Calculated properties

We ran DFT-r2SCAN on BaMgAg (space group P4/nmm, #129) and found that its bulk resistivity at room temperature is 39.8 micro-ohm cm.
We ran HISS on CdRh2Sn (space group Fm-3m, #225) and found that its V/N is 16.0 Å³/atom.
When LiLu2NbO6 (space group R3, #146) is calculated with DFT-r2SCAN, the V/N is 12.6 Å³/atom.
We ran DFT-PBEsol on Mg2SrBr6 (space group P-62m) and found that its formation energy is -1.62 eV per atom.
When YAuCu (space group I4mm) is calculated with DFT-HSE06, the formation energy is -0.58 eV per atom.
We ran HSE06+D3 on SiNH6F (space group R3m) (remark: without LO-TO splitting) and found that its top zone-centre optical mode is 2955 cm-1.
We ran r²SCAN+D3(BJ) on TaF4 (space group I4/mmm, #139) and found that its softest optical mode frequency at q = 0 (negative if unstable) is 89.83 cm-1.
We ran DFT (LDA) on VCo3Ga2 (space group Cmmm) and found that its average DOS within approximately ±0.4 eV of the Fermi level is 1.095 states/eV per atom, its spin polarization ratio near the Fermi energy is 11.49 % and its maximum local spin moment is 0.359 μ_B.
When HfMoSn2S8 (space group C2/m, #12) (+1.5% biaxial strain parallel to (010), zero out-of-plane strain) is calculated with PET-OMat-S (machine-learned potential) (remark: without LO-TO splitting), the top zone-centre optical mode is 319 cm-1.
We ran WC on Pb3Hf2O7 (space group I4/mmm, #139) and found that its m_e* is 0.38 m0.
We ran HISS on MnPt5 (space group Cmmm) (+1% biaxial strain in the (010) plane) and found that its computed electronic band gap is 0.00 eV.
We ran PET-MAD-S 1.6 (machine-learned potential) on Sr2Mg2Ag4AlIn3 (space group Cm, #8) and found that its formation energy is -0.31 eV per atom.
We ran DFT-PBEsol on CdIn2SnO6 (space group R-3) (remark: doubtful) and found that its reciprocal of the direction-averaged inverse hole effective mass is 1.670 m0.
When W2Se3Te (space group P-6m2, #187) is calculated with PET-OMAD-S+D3(BJ) (machine-learned potential), the bulk elastic modulus is 72 GPa.
We ran HISS+SOC on Sr2NiCuSb2 (space group P-6m2, #187) (+2.4% equibiaxial strain in (0001)) and found that its V/N is 26.6 Å³/atom.
We ran DFT-PBEsol on Sc2InAlN4 (space group R3m, #160) and found that its bulk elastic modulus is 213 GPa.
We ran DFT-PBEsol on Cd4SSe3 (space group Cm, #8) (remark: without LO-TO splitting) and found that its top zone-centre optical mode is 259 cm-1.
We ran DFT-PBEsol on InGaN2 (space group R-3m, #166) (under an applied pressure of 6 GPa) and found that its softest optical mode frequency at q = 0 (negative if unstable) is 137.2 cm-1, its lattice thermal conductivity (κ_xx + κ_yy + κ_zz)/3 at 300 K is 8.403 W/(m·K), its in-plane (⊥ c) lattice thermal conductivity at 300 K is 7.734 W/(m·K), its κ_L,c(300 K) is 9.740 W/(m·K) and its Tr(κ_L)/3 at 300 K with zero isotopic mass variance is 8.425 W/(m·K).
We ran MACE-MPA-0 (machine-learned potential) on KB3S5 (space group P1, #1) (+2.4% [010] uniaxial strain) and found that its softest optical mode frequency at q = 0 (negative if unstable) is 64.21 cm-1.
We ran DFT-PBEsol on MgHfIrZn (space group F-43m, #216) and found that its V/N is 16.3 Å³/atom.
We ran rVV10 on SeAs2O6F2 (space group P-3, #147) and found that its bulk elastic modulus is 29 GPa.
We ran DFT-PBEsol on YCuSnS3 (space group P2_1/m, #11) (remark: doubtful) and found that its m_e* is 0.53 m0.
We ran DFT-r2SCAN on TiRh4Zn2Mg (space group P4/mmm, #123) (constrained to the TiRh4Zn2Al lattice) and found that its nearest-neighbor distance averaged over all atoms is 2.592 Å and its mean distance between the magnesium site and the 8 closest atoms is 2.612 Å.
We ran DFT-HSE06 on Ti2Ge (space group I4/mcm, #140) (constrained to the Hf2Ge lattice) and found that its computed electronic band gap is 0.00 eV.